Calculated properties

formula  symmetry  case  functional  remark  result
Ge  -  substitutional Se dopant, total magnetic moment 0 μB for q = +2 and 1 μB for q = +1  DFT (r2SCAN)  such barriers missed their lab check, and real ones can be far lower  Marcus capture barrier (electron capture at charge +2) 1.90 eV; classical capture barrier from the configuration-coordinate curves (hole capture at charge +1) 0.01 eV; Marcus capture barrier (hole capture at charge +1) 0.01 eV
pyrite-type SiP2  Pa-3  -  RPBE//rev-vdW-DF2  not checked against measurements  harmonic free energy of formation at 200 °C (from solid Si and black phosphorus) -0.104 eV/atom; harmonic free energy of formation at 300 °C (from solid Si and black phosphorus) -0.101 eV/atom; harmonic free energy of formation at 400 °C (from solid Si and black phosphorus) -0.099 eV/atom
polar o-phase of HfO2 (Pca2₁)  -  (101) film, +3% epitaxial strain  DFT (LDA)  not checked against measurements  lattice constant a 5.198 Å; lattice constant b 5.127 Å; lattice constant c 5.012 Å
amorphous SiO2 with 4.1 OH per nm²  -  reaction O-H* + SiMe3(NHSiMe3) → O-SiMe2(NHSiMe3)* + CH4 (first ligand exchange), 1.45 nm² cell  RPBE//r2SCAN+rVV10  r2SCAN+rVV10 missed its lab check on barriers; one patch of a glass that a learned potential made  activation barrier (from the adsorbed state) 1.48 eV; transition-state energy (relative to the separated reactants) 1.76 eV; reverse barrier (from the adsorbed products) 2.56 eV; overall barrier (largest rise from any state to a later one, desorption included) 1.76 eV
amorphous Ga2O3  -  H atom (neighbours Ga at 1.60 Å (which has 4 O), Ga at 2.13 Å (4 O); nearest O at 2.39 and 2.53 Å) at an O vacancy holding one H (charge -1; as H on metal; the missing O was bonded to 3 Ga; nearest metals Ga at 1.7 Å, Ga at 1.8 Å, Ga at 2.5 Å, Ga at 3.0 Å and Ga at 3.7 Å)  HSE06 on r2SCAN geometries  such values missed their lab check, which had only other elements; a learned potential made the glass; metals trap two of the electrons, and in HSE06 such forms are almost never as stable as charge +1  quadrupole coupling C_Q of ²H 0.064 MHz; field-gradient asymmetry η 0.26
stack of amorphous SiO2 on rutile SnO2(101)  -  heterointerface 1  DFT (r2SCAN)  one small model of the interface; the same calculation in HSE06 missed its lab check  valence band offset (VBM of rutile SnO2 less that of amorphous SiO2) -0.10 eV; conduction band offset (CBM of amorphous SiO2 less that of rutile SnO2) 4.68 eV
the gas-phase dissociative ionization e⁻ + SiH2=NH → SiHNH⁺ (rearranged) + H + 2 e⁻  -  parent molecule: silanimine  B2GP-PLYP-D3(BJ)//ωB97X-D3(BJ)  not checked against measurements  thermochemical threshold energy at 0 K 9.37 eV
gas-phase dissociative ionization e⁻ + SiMe(CF3) → Si(CF3)⁺ (rearranged) + CH3 + 2 e⁻  -  -  r2SCAN-D4//ωB97X-D3(BJ)  not checked against measurements  thermochemical threshold energy at 0 K 9.81 eV
a shorted capacitor of tetragonal (P4mm) PbTiO3 (001) between Ni-ended NiAl(001) electrodes  -  17 cation planes thick, ending in TiO2, CsCl-type NiAl strained to fit the film, abrupt single-domain model, at the interface that the polarization points toward  r2SCAN+rVV10  not checked against measurements  distance from the film's outermost cations to the electrode's first plane 1.78 Å; buckling of the electrode's first plane 0.00 Å; Bader charge of the nearer half of the electrode 0.36 e/nm²; mean Bader charge of the film's outermost O -1.22 e; greatest height of the film's O beyond its outermost cations -0.15 Å
substitutional Se on the S site in freestanding GaS monolayer  -  -  r2SCAN+rVV10+SOC  such values missed their lab check  transition level above valence band (0/-2) 3.56 eV; transition level below conduction band (0/-2) -0.76 eV; transition level relative to the vacuum level (0/-2) -2.93 eV
H_O (one H on an O site) in amorphous In-Ga-Zn oxide with In:Ga:Zn = 1:4:1  -  q = +1, H–Ga = 1.58 Å, H–In = 2.41 Å, nearest O at 2.76 Å from H  DFT (r2SCAN)  a learned potential made the glass; this method's wavenumbers just missed their lab check  highest harmonic wavenumber of H 1800 cm-1; Bader charge of H -0.42 e
InGaZnO4 (space group R3m) doped with 3.1×10²¹ cm⁻³ Se on 6.25% of the O sites  -  crystal with Ga and Zn in separate layers, periodic array of neutral dopants, site beside 1 Ga and 3 Zn, at the undoped r2SCAN lattice, site symmetry 3m, no spin-orbit coupling  DFT (r2SCAN)  not checked against measurements; another form is close in energy, and other methods may prefer it  dopant scattering potential for electrons (rms matrix element times cell volume, between states 1.12 Å⁻¹ apart and 2.69 eV from the band edge) 51 eV Å³
SiHF adsorbed on the NiSi (010) facet terminated by nickel and silicon (b axis shortest, c axis longest)  -  -  RPBE//rev-vdW-DF2  the same calculation in rev-vdW-DF2 missed its lab check  formation energy (against HF(g), SiH4(g) and H2(g)) -1.72 eV
4H-SiC  -  complex formed by the C self-interstitial and a substitutional B impurity at the Si site, 4H polytype, charge 0, Cs symmetry, atom: the defect's C, with 1 B and 2 C as neighbours  DFT (r2SCAN)  -  single-atom (Einstein) wavenumber (stiffest axis, with all other atoms held) 1089 cm-1; single-atom (Einstein) wavenumber (middle axis, with all other atoms held) 817 cm-1; single-atom (Einstein) wavenumber (softest axis, with all other atoms held) 370 cm-1
uncovered (110) face of tungsten  -  O atom (bonded to H and C, and to W of the surface) of intact adsorbed MeOH, surface coverage 0.88 nm⁻²  PBEsol ΔSCF on r2SCAN+rVV10 geometries  its lab check passed, but had no case like this  core-level O 1s binding energy (from the Fermi level, calibrated to one measured line) 533.60 eV
amorphous InGaZnO4  -  O atom (of a hydroxyl; neighbours In at 2.19 Å (which has 6 O), In at 2.27 Å (5 O); H at 0.981 Å; 0.98 Å from the defect) at interstitial H (charge -1; as a hydroxyl; nearest metals Ga at 2.4 Å, In at 2.5 Å, In at 2.7 Å, In at 2.9 Å and In at 3.1 Å)  LAK ΔSCF on r2SCAN geometries  a learned potential made the glass; metals trap two of the electrons, and in HSE06 such forms are almost never as stable as charge +1; includes a lasting rearrangement of the glass; without the cell's charged background, about 0.2 eV higher per unit of positive charge  core-level O 1s binding-energy shift (relative to its element's mean in the defect-free film) 1.17 eV
one hafnium atom on a free-standing graphene sheet with a single carbon vacancy  -  -  r2SCAN+rVV10  not checked against measurements; leaving the opening costs more  barrier to pass through the sheet from where it lands 5.13 eV
clean (111) facet of Pt  -  reaction [C6H6N]H* + HfCl4 → [C6H6N]HfCl3* + HCl at a full inhibitor layer of aniline (bound by aniline → aniline*; 1.8 per nm²), 1.67 nm² supercell, gas pressure 10 Pa  transition-state theory on rev-vdW-DF2//r2SCAN+rVV10  not checked against measurements; no saddle was found; the products lie above the transition state; with estimated vibrations  log10 of the net rate per site in s⁻¹, ignoring competing reactions (150 °C) -7.4; log10 of the net rate per site in s⁻¹, ignoring competing reactions (250 °C) -5.4; log10 of the net rate per site in s⁻¹, ignoring competing reactions (350 °C) -4.2
lateral O diffusion within the coincidence-lattice interface of Cu(111) on N-terminated TiN(111)  -  periodic interface cell with 4:3 surface cells, 30° between the lattices, TiN strain -2.4% × -2.4%  RPBE  the same calculation in r2SCAN missed its lab check; an idealized interface  energy of the substitutional O above the most stable state of O there 0.00 eV; energy of the interstitial O above the most stable state of O there 0.29 eV
gaseous Mo(OMe)4  -  -  PBE0-D3(BJ)  a ground state's spin is unsure  dipole moment 0.01 D; HOMO energy -4.92 eV; computed HOMO-LUMO gap 3.75 eV; zero-point energy 439.2 kJ/mol; standard entropy at 298 K 499 J/(mol K); harmonic wavenumber of the strongest infrared band 1139 cm-1
Nb  Im-3m, no. 229  Te solute atom at an Nb lattice site, coherent TB on (112),, after a lateral shift from the ideal structure  DFT (r2SCAN)  not checked against measurements; the reference site may not be converged  segregation energy (on the site nearest the fault plane, negative if bound) -0.092 eV
gas-phase reaction TeH(NEt2) → TeH + NEt2  -  -  PBE0-D3(BJ)  not checked against measurements; spin-orbit coupling is treated only roughly  bond dissociation enthalpy at 298 K 155.8 kJ/mol; reaction entropy at 298 K and 1 bar 158 J/(mol K)
a-InGaZnO (In:Ga:Zn = 2:2:1)  -  In atom (bonded to 5 O at 2.03 to 2.21 Å), defect-free quenched configuration #6  r2SCAN with semicore states  such values missed their lab check, which had only other elements; a learned potential made the glass  quadrupole coupling C_Q of ¹¹⁵In 354 MHz
gaseous GaMe2(NH2)⁻  -  doublet, anion of: amidodimethylgallium  ωB97X-D3(BJ)  the ion is at best metastable  zero-point energy 2.584 eV